Calculated properties

## a-InGaZnO4 obtained at a quenching rate of 3 K ps⁻¹, Ga atom (bonded to 4 O; 3.53 Å from the defect) at an O vacancy holding one H (charge +1; as H on metal; the missing O was bonded to 2 In and 1 Ga; nearest metals Ga at 1.8 Å, In at 2.0 Å, In at 2.4 Å, Zn at 3.2 Å and Zn at 3.3 Å)
LAK on r²SCAN geometries results
remark: such values missed their lab check; a learned potential made the glass
quadrupole coupling C_Q of ⁷¹Ga: 22.5 MHz

## amorphous form of Ga2O3, Ga atom (bonded to 5 O; 3.69 Å from the defect) at interstitial H (charge +1; as a hydroxyl; nearest metals Ga at 2.3 Å, Ga at 2.3 Å, Ga at 2.8 Å, Ga at 2.8 Å and Ga at 3.2 Å)
r2SCAN results
remark: such values missed their lab check; a learned potential made the glass
quadrupole coupling C_Q of ⁷¹Ga: 16.9 MHz
field-gradient asymmetry η: 0.07

## In-Ga-O in the amorphous phase (In:Ga at. ratio 1:1), Ga atom (bonded to 5 O; 3.74 Å from the defect) at an O vacancy holding one H (charge -1; as H on metal; the missing O was bonded to 3 In and 1 Ga; nearest metals Ga at 1.7 Å, In at 1.8 Å, In at 2.5 Å, Ga at 3.6 Å and Ga at 3.7 Å)
LAK on r²SCAN geometries results
remark: such values missed their lab check; a learned potential made the glass; metals trap two of the electrons, and in HSE06 such forms are almost never as stable as charge +1
quadrupole coupling C_Q of ⁷¹Ga: 12.7 MHz

## amorphous In-Ga oxide (In:Ga = 3:1), Ga atom (with a share of the trapped electrons; neighbours O at 1.83, 1.91 and 1.93 Å; nearest metal In at 2.75 Å; 2.83 Å from the defect) at interstitial H (charge -1; as a hydroxyl; nearest metals In at 2.6 Å, Ga at 2.8 Å, Ga at 2.8 Å, In at 2.9 Å and Ga at 3.0 Å)
LAK on r²SCAN geometries results
remark: such values missed their lab check; a learned potential made the glass; it may ionize in a larger cell; metals trap two of the electrons, and in HSE06 such forms are almost never as stable as charge +1; the sign means little, as η is near 1
quadrupole coupling C_Q of ⁷¹Ga: 14.1 MHz
field-gradient asymmetry η: 0.91

## amorphous Ga-Zn oxide (Ga:Zn = 1:5), Ga atom (bonded to 4 O at 1.83 to 1.89 Å) (the higher in coupling of 2 such), defect-free, quenched sample 2
LAK on r²SCAN geometries results
remark: such values missed their lab check; a learned potential made the glass
quadrupole coupling C_Q of ⁷¹Ga: 21.1 MHz

## amorphous In-Ga-Zn oxide (In:Ga:Zn = 1:1:4), Ga atom (bonded to 4 O at 1.84 to 1.90 Å), defect-free, quenched sample 1
HSE06 on r²SCAN geometries results
remark: such values missed their lab check; a learned potential made the glass
quadrupole coupling C_Q of ⁷¹Ga: 33.9 MHz

## amorphous indium gallium zinc oxide with an atomic ratio of In:Ga:Zn = 2:1:1, Ga atom (bonded to 4 O at 1.80 to 1.97 Å), no defects, quench #2
r²SCAN with semicore states results
remark: such values missed their lab check; a learned potential made the glass
quadrupole coupling C_Q of ⁷¹Ga: -30.2 MHz

## amorphous indium gallium zinc oxide with an atomic ratio of In:Ga:Zn = 1:3:2, Ga atom (bonded to 4 O; to 5 O without the defect; 2.03 Å from the defect) at an O vacancy (charge +2; the missing O was bonded to 1 In, 1 Ga and 1 Zn; nearest metals Zn at 1.7 Å, Ga at 2.0 Å, In at 2.3 Å, Ga at 2.6 Å and Ga at 2.8 Å)
r2SCAN results
remark: such values missed their lab check; a learned potential made the glass
quadrupole coupling C_Q of ⁷¹Ga: 20.7 MHz
field-gradient asymmetry η: 0.62

## amorphous indium gallium zinc oxide with an atomic ratio of In:Ga:Zn = 2:1:3, Ga atom (bonded to 4 O; 3.68 Å from the defect) at interstitial H (charge -1; as a hydroxyl; nearest metals Zn at 2.4 Å, Zn at 2.6 Å, In at 2.7 Å, In at 2.7 Å and Zn at 2.8 Å)
HSE06 on r²SCAN geometries results
remark: such values missed their lab check; a learned potential made the glass; it may ionize in a larger cell; metals trap two of the electrons, and in HSE06 such forms are almost never as stable as charge +1; includes a lasting rearrangement of the glass
quadrupole coupling C_Q of ⁷¹Ga: 21.2 MHz

## Ga-Zn-O in the amorphous phase (Ga:Zn at. ratio 5:1), Ga atom (bonded to 5 O; 2.54 Å from the defect) at interstitial H (charge +1; as a hydroxyl; nearest metals Ga at 2.5 Å, Ga at 2.5 Å, Zn at 2.6 Å, Zn at 2.9 Å and Ga at 3.1 Å)
HSE06 on r²SCAN geometries results
remark: such values missed their lab check; a learned potential made the glass
quadrupole coupling C_Q of ⁷¹Ga: 10.2 MHz

## amorphous indium gallium zinc oxide with an atomic ratio of In:Ga:Zn = 1:4:1, Ga atom (bonded to 4 O; 2.83 Å from the defect) at interstitial H (charge +1; as a hydroxyl; nearest metals Ga at 2.5 Å, Ga at 2.5 Å, Ga at 2.7 Å, Ga at 2.7 Å and Ga at 2.8 Å)
LAK on r²SCAN geometries results
remark: such values missed their lab check; a learned potential made the glass
quadrupole coupling C_Q of ⁷¹Ga: 20.4 MHz

## amorphous indium gallium zinc oxide with an atomic ratio of In:Ga:Zn = 1:2:1, Ga atom (bonded to 4 O; 2.69 Å from the defect) at interstitial H (charge +1; as a hydroxyl; nearest metals Ga at 2.4 Å, Ga at 2.4 Å, Zn at 2.4 Å, Ga at 2.7 Å and Zn at 2.9 Å)
LAK on r²SCAN geometries results
remark: such values missed their lab check; a learned potential made the glass
quadrupole coupling C_Q of ⁷¹Ga: -6.9 MHz

## In-Ga-O in the amorphous phase (In:Ga at. ratio 1:5), Ga atom (bonded to 4 O; 3.12 Å from the defect) at interstitial H (charge -1; as a hydroxyl; nearest metals Ga at 2.5 Å, Ga at 2.5 Å, Ga at 2.7 Å, Ga at 3.0 Å and Ga at 3.1 Å)
LAK on r²SCAN geometries results
remark: such values missed their lab check; a learned potential made the glass; metals trap two of the electrons, and in HSE06 such forms are almost never as stable as charge +1; includes a lasting rearrangement of the glass
quadrupole coupling C_Q of ⁷¹Ga: 12.2 MHz

## In-Ga-O in the amorphous phase (In:Ga at. ratio 1:2), Ga atom (bonded to 4 O; 2.88 Å from the defect) at an O vacancy holding one H (charge -1; as H on metal; the missing O was bonded to 1 In and 3 Ga; nearest metals In at 2.0 Å, Ga at 2.1 Å, Ga at 2.2 Å, Ga at 2.4 Å and Ga at 3.2 Å)
LAK on r²SCAN geometries results
remark: such values missed their lab check; a learned potential made the glass; metals trap two of the electrons, and in HSE06 such forms are almost never as stable as charge +1
quadrupole coupling C_Q of ⁷¹Ga: 15.0 MHz

## amorphous indium gallium zinc oxide with an atomic ratio of In:Ga:Zn = 3:1:2, Ga atom (bonded to 4 O at 1.86 to 1.90 Å), no defects, quench #5
r²SCAN with semicore states results
remark: such values missed their lab check; a learned potential made the glass
quadrupole coupling C_Q of ⁷¹Ga: 23.2 MHz

## amorphous In-Ga-Zn oxide (In:Ga:Zn = 1:1:2), Ga atom (bonded to 4 O at 1.83 to 1.89 Å), defect-free, quenched sample 5
HSE06 on r²SCAN geometries results
remark: such values missed their lab check; a learned potential made the glass
quadrupole coupling C_Q of ⁷¹Ga: -22.1 MHz

## In-Ga-O in the amorphous phase (In:Ga at. ratio 2:1), Ga atom (neighbours O at 1.90, 1.91, 1.97 and 2.02 Å; H at 1.72 Å; nearest metal Ga at 3.11 Å; 1.72 Å from the defect) at an O vacancy holding one H (charge +1; as H on metal; the missing O was bonded to 1 In and 2 Ga; nearest metals Ga at 2.1 Å, Ga at 2.5 Å, In at 3.1 Å, Ga at 3.2 Å and Ga at 3.6 Å)
LAK on r²SCAN geometries results
remark: such values missed their lab check; a learned potential made the glass
quadrupole coupling C_Q of ⁷¹Ga: 13.7 MHz
field-gradient asymmetry η: 0.13

## amorphous indium gallium zinc oxide with an atomic ratio of In:Ga:Zn = 2:3:1, Ga atom (with a share of the trapped electrons; neighbours O at 1.83, 1.87 and 1.90 Å; nearest metal Ga at 2.59 Å; 1.48 Å from the defect) at an O vacancy (charge 0; the missing O was bonded to 1 In and 2 Ga; nearest metals Ga at 1.5 Å, Ga at 1.5 Å, In at 2.3 Å, Ga at 2.7 Å and Ga at 3.5 Å)
LAK on r²SCAN geometries results
remark: such values missed their lab check; a learned potential made the glass
quadrupole coupling C_Q of ⁷¹Ga: 4.9 MHz
field-gradient asymmetry η: 0.86

## amorphous indium gallium zinc oxide with an atomic ratio of In:Ga:Zn = 2:2:1, Ga atom (bonded to 4 O; 3.16 Å from the defect) at interstitial H (charge -1; as a hydroxyl; nearest metals Ga at 2.5 Å, In at 2.7 Å, Ga at 3.2 Å, In at 3.2 Å and Ga at 3.5 Å)
r2SCAN results
remark: such values missed their lab check; a learned potential made the glass; it may ionize in a larger cell; metals trap two of the electrons, and in HSE06 such forms are almost never as stable as charge +1; includes a lasting rearrangement of the glass
quadrupole coupling C_Q of ⁷¹Ga: 17.4 MHz
field-gradient asymmetry η: 0.49